Calculated properties

the Y-doped (10-11)[1-210] symmetric tilt GB in hcp Ru (solute on the Ru site 2.3 Å away from the interface plane, boundary area of 0.66 nm² per solute atom) was studied in r2SCAN (remark: this method missed its lab check), where its segregation energy relative to a substitutional site in bulk Ru (negative = favorable segregation) equals -0.44 eV.